Calculated properties

Within DFT (r2SCAN), a (01-12)-oriented surface of Ti₂C in P-3m1 is found to have a surface energy σ of 2.0 J/m².

Within DFT (r2SCAN), Hf₂Bi₂N in P-3m1 is found to have a shear modulus G of 23 GPa and an elastic modulus (E) of 60 GPa.

Within DFT (r2SCAN), CoRhZnTe in P-4m2 is found to have a magnetic moment per atom of 0.0 μB per atom.

The (0001) surface of CsZrTe2 in R-3m was studied in r2SCAN+rVV10, where its surface energy σ equals 0.4 J/m².